crystal & symmetry & case & measured & functional & remark & result \\
\hline
LuMoO4Cl & P-1 & -1% biaxial strain in the (001) plane & - & PBEsol & - & volume 16 A^3/atom \\
CuAl$_{4}$InO$_{8}$ & R3m & - & - & HSE06 & without LO-TO splitting & ω$_{max}$(Γ) 762 cm⁻¹ \\
Sr2BaIn & P4mm & - & - & AM05 & doubtful: it relaxed to a cell whose proportions differ from the given one's by over 8% & lowest zone-center optical phonon frequency (negative if imaginary) 58.12 cm⁻¹ \\
Zn$_{2}$C & P6$_{3}$/mmc & - & - & HSE06 & doubtful: it includes the strain energy of another functional's geometry & ΔE$_{f}$ 1.0 eV/atom \\
Hf$_{2}$InN & R$\bar{3}$m & - & - & RPA@r2SCAN & - & ΔE$_{f}$ -1.0 eV/atom \\
Sc$_{3}$In$_{2}$AgSe$_{8}$ & R3m & - & - & r2SCAN & - & ΔE$_{f}$ -1.3 eV/atom \\
LaSbO4 & C2/c & on the lattice of LaBiO4 & - & r2SCAN & - & computed min. direct gap 2.831 eV \\
Ta$_{7}$Pt & I4/mmm & under uniaxial strain of -1% in the [100] direction & - & PET-MAD-S 1.6 (machine-learned potential) & - & lowest zone-center optical phonon frequency (negative if imaginary) 98.01 cm⁻¹ \\
YCdNS & R$\bar{3}$m & - & - & LDA & - & effective mass of electrons 0.18 m0 \\
HfNbCu & P4/nmm & in the HfMoCu lattice & - & HSE12 & - & mean density of states in a window of roughly ±0.2 eV centred on E$_{F}$ 0.571 states/eV per atom \\
Ag$_{2}$CdSiO$_{4}$ & I$\bar{4}$2m & - & - & N12 & - & ΔE$_{f}$ -1.3 eV/atom \\
La$_{2}$AuAg$_{3}$ & Pmm2 & - & - & r2SCAN & - & lowest zone-center optical phonon frequency (negative if imaginary) 50.79 cm⁻¹ \\
La$_{8}$Se$_{3}$S$_{9}$ & Pm & - & - & r2SCAN & - & ΔE$_{f}$ -2.5 eV/atom \\
Al$_{2}$GaAsP$_{2}$ & I$\bar{4}$m2 & - & - & SOGGA & - & volume 21 A^3/atom \\
V$_{2}$MoS$_{5}$Te & P3m1 & - & - & r2SCAN+D3(BJ) & - & mean density of states in a window of roughly ±0.2 eV centred on E$_{F}$ 0.256 states/eV per atom; degree of spin polarisation around E$_{F}$ -66.92 %; largest local spin magnetic moment μ$_{spin}$ 0.926 μB \\
Cs$_{2}$HfCl$_{4}$Br$_{2}$ & I4/mmm & - & - & PBEsol & doubtful & harmonic mean of the directional hole effective masses 1.423 m0 \\
PbSn$_{4}$Se$_{5}$ & R$\bar{3}$m & - & - & PBEsol & - & ΔE$_{f}$ -0.5 eV/atom \\
Ni3Ga2Al & P4/mmm & - & - & LDA & - & mean density of states in a window of roughly ±0.2 eV centred on E$_{F}$ 0.410 states/eV per atom \\
CsSnF$_{2}$Br & Cm & under uniaxial strain of -0.75% in the [010] direction & - & HSE06 & - & computed min. direct gap 3.797 eV \\
AgYAl & P63/mmc & - & - & LDA & - & mean density of states in a window of roughly ±0.2 eV centred on E$_{F}$ 0.616 states/eV per atom \\
Ga$_{2}$BP$_{3}$ & Imm2 & - & - & rMS-RPBEl & - & harmonic mean of the directional hole effective masses 0.255 m0 \\
TaNb5C3 & Cm & - & - & r2SCAN & - & ΔE$_{f}$ -0.6 eV/atom \\
Zn$_{2}$TiO$_{4}$ & Imma & in the Zn$_{2}$HfO$_{4}$ lattice & unstrained Zn2TiO4 (cubic inverse spinel, Fd-3m): optical gap 3.44 eV (direct Tauc plot, phase assigned within multiphase powder, diffuse reflectance Tauc plot) & PBEsol+U & - & computed VBM–CBM gap 2.2 eV \\
La$_{2}$Ag$_{4}$ZnIn$_{3}$ & Amm2 & - & - & r2SCAN & - & volume 24 A^3/atom \\